r2SCAN with HSE06 band edges predicts that Si_Be in wurtzite BeO (dopant-favourable growth limit, (Δμ_Si, Δμ_Be) = (0, -1.37) eV with respect to the elements) (remark: an unsure finite-size correction; not checked against measurements) has a formation energy (charge +2, Fermi level at VBM) of -6.66 eV, a formation energy (charge -3, Fermi level at VBM) of 30.73 eV and a formation energy with the Fermi level at midgap of 2.91 eV.